We ran HSE on YGe₂TaO₈ (I4̄m2) and found that its calculated widest gap near the Fermi level is 5.302 eV and its calculated gap between filled and empty levels is 5.302 eV.
We ran MN15-L on Pb substituting for Bi in rhombohedral Bi (R-3m) (1 in 32) (remark: doubtful) and found that its density of states within about 0.4 eV of the Fermi level is 0.252 states/eV per atom.
When a sheet of CdI₂ is calculated with HISS, the electron affinity is 3.49 eV.
When the (001) facet of Mn₆Co₅Ni (Immm) (12.0 Å film) is calculated with SevenNet-0 (machine-learned potential), the surface energy is 1.35 J/m².
We ran HSE on zinc-site lithium in MgAgZn (P6̄m2) (1 in 12) (remark: doubtful: it includes the strain energy of another functional's geometry) and found that its substitution energy is -0.16 eV.
We ran HSEsol on the (112̄0) facet of ordered In₀.₄Ga₀.₆As₀.₂Sb₀.₈ (R3m) (4.4 Å film) and found that its electron affinity is 3.67 eV.
When the (110) facet of Ca₂AuGa (Amm2) (9.1 Å film) is calculated with r²SCAN, the surface energy is 0.72 J/m².
When a sheet of ordered WS₁.₅Se₀.₅ (Pc) (1 layer) is calculated with r²SCAN+D3(BJ) (remark: doubtful), the ionization energy is 5.55 eV.
When a neutral vacant titanium site in a sheet of HfTiSnS₆ (36-atom cell) is calculated with GGA-PBEsol, the ionization energy is 6.31 eV.
We ran HSE on KAu₂PSe₄ (I222) and found that its calculated widest gap near the Fermi level is 1.763 eV and its calculated gap between filled and empty levels is 1.763 eV.
When a neutral cadmium antisite on the indium site (site 2 of 2) in CdIn₂SnO₆ (R3) (30-atom cell, from the pure elements) is calculated with MACE-MPA-0 (machine-learned potential), the formation energy is 2.05 eV.
We ran GGA-PBEsol on the (11-20) surface of KRhSe2 (R3m) (7.7 Å film) and found that its surface energy is 0.70 J/m².